Computed values

Task: estimate the r2SCAN+rVV10 result for CsNbOBr4 [C2, #5].
Answer: shortest Nb–O distance 1.75 Å, shortest Nb–Br distance 2.54 Å and shortest Cs–Br distance 3.53 Å